We ran r2SCAN on a (001) film of Y2Pt6Al (about 12 Å thick (on the ordered crystal's own axes), with Au for the outermost Pt) and found that its electron work function is 4.58 eV.
When the (10-11) surface of Ti in P6/mmm (15.9 Å film) is calculated with HSE06, the electron work function is 4.02 eV. In experiments on Ti (P63/mmc), the work function is 4.33 eV (approximate).
We ran r2SCAN on the (110) surface of Ti3Pd2 in P4/mmm (6.0 Å film) and found that its electron work function is 3.95 eV.
We ran rev-vdW-DF2 on the (101̄0) RhMg₂ surface in P6̄2m (6.5 Å film) and found that its electron work function is 4.16 eV.
When a two-dimensional (2D) nanosheet of SnVTiS₆ in R3 (2 layers) is calculated with rev-vdW-DF2 (remark: doubtful: the cells may differ in a second way, such as a distortion that only some of them made, so their differences needn't come from the stated change), the electron work function is 5.99 eV.
We ran BEEF-vdW on the (100) AlPtLaSi₂ surface in I4mm (10.9 Å film) and found that its electron work function is 4.01 eV.
We ran vdW-DF-C09 on the (110) BiAu₄Pd₄ surface in I4/mmm (12.3 Å film) and found that its electron work function is 5.19 eV.
We ran PBEsol on a (001) film of WCr2 (about 13 Å thick, with V for the outermost Cr) and found that its electron work function is 3.67 eV.